Compound, System, Method, Remark, Energy of the 0/-1 charge transition level above the valence-band maximum of silicon [eV]
S_Si–H complex near the Si(001)/Si4O5N2 interface, "located in Si, interface 1 at a distance of 2.9 Å", hybrid DFT (HSE06), one site in one model; one charge is only metastable; this method missed its lab check, 1.44